1. NiAuIn (space group F$\bar{4}$3m): optB88-vdW lowest optical phonon at the zone centre (negative if imaginary) 120.6 cm⁻¹
2. ordered Mg$_{0.25}$Zn$_{0.75}$Se$_{0.5}$Te$_{0.5}$ (space group Amm2): PET-OMAD-S (machine-learned potential) formation energy -0.63 eV/atom
3. CaCuRuGe$_2$ (space group I$\bar{4}$m2): HISS volume 17.4 Å³/atom
4. Ca$_3$PdAs$_4$ (space group Immm): HSE06 calculated band gap 0.00 eV
5. Au$_3$Cu$_2$ (space group C2/m): OFR2 density of states within about 0.4 eV of the Fermi level 0.288 states/eV per atom
6. SrNaN (space group I4mm): HSE06 calculated smallest direct gap 1.399 eV
7. Ba$_2$ZnSbO$_6$ (space group Fm$\bar{3}$m), lattice fixed to that of Ba$_2$MgSbO$_6$: r²SCAN (remark: doubtful) electron-phonon coupling constant λ 0.372, electrons' mean free path at 300 K 2.045 nm
8. CrHfAs$_2$ (space group P$\bar{3}$m1): AM05 magnetic moment 0.00 μB/atom
9. Ca$_2$HgSSe$_2$ (space group Cmc2$_1$): TASK (remark: doubtful) electron effective mass 1.50 m_e
10. HfIr2Cu (space group I4/mmm): HSE06 (remark: doubtful: it includes the strain energy of another functional's geometry) formation energy -0.56 eV/atom
11. ordered HgSi$_{0.5}$Ge$_{0.5}$P$_{0.5}$As$_{1.5}$ (space group P1): LDA (remark: doubtful: it includes the strain energy of another functional's geometry) formation energy -0.01 eV/atom
12. Ag2CuGaF6 (space group C2/m): r²SCAN formation energy -1.88 eV/atom